rhombohedral FeCoPtNi (11-20) surface [No. 160], 5.2 Å film
functional: HSE06
remark: doubtful: the k-mesh, or the interpolation on it, may be too coarse
WF: 4.5 eV

rhombohedral Sb3Se4 [No. 166], two-dimensional structure, 2 layers
functional: r2SCAN+D3(BJ)
WF: 4.5 eV

orthorhombic Sc2MnRh3 (0 1 0) surface [No. 65], 19.7 Å film
functional: PBEsol
WF: 4.1 eV

rhombohedral Bi2AsS (11-20) surface [No. 166], 6.0 Å film
functional: PBEsol
WF: 4.5 eV

TiMoC, slab cut parallel to the (11-20) plane, about 8 Å thick
functional: r2SCAN
WF: 3.3 eV

tetragonal LaIr2GaGe (1 0 0) surface [No. 129], 6.3 Å film
functional: HISS
WF: 4.0 eV

La3Cu [P4/mmm], (110) surface, 7.7 Å film
functional: PBEsol
WF: 2.9 eV

rhombohedral Au3Sn3Bi (0001) surface [No. 148], 12.1 Å film
functional: TM
WF: 4.6 eV

rhombohedral BaSrCuGe (11-20) surface [No. 160], 4.3 Å film
functional: LDA
WF: 2.8 eV

Co [Fm-3m], (111) surface, 4.0 Å film
functional: PBEsol+SOC
WF: 5.1 eV
expt.: Co (fcc, Fm-3m): work function 5 eV

CaCoPdGe2 [I-4m2], (100) surface, 8.1 Å film
functional: r2SCAN
remark: doubtful
WF: 3.9 eV

ScHfSn, slab cut parallel to the (100) plane, about 8 Å thick ({110} on the underlying tetragonal axes)
functional: PBEsol
WF: 3.8 eV